Computed values

At the DFT (r2SCAN) level, La1 P1 Rh1 (#109) shows a calculated band gap of 0.00 eV. In the lab, La1 P1 Rh1 (I41md) shows a band gap of 0 eV (a metal, no gap).
At the r2SCAN + SOC level, conduction-band electrons in Ba10 O24 P6 S1 (#147) shows a highest power factor over relaxation time (300 K) of 4.6 ×10¹⁰ W/(m K² s), a highest power factor over relaxation time (600 K) of 8.6 ×10¹⁰ W/(m K² s) and a highest power factor over relaxation time (900 K) of 9.8 ×10¹⁰ W/(m K² s).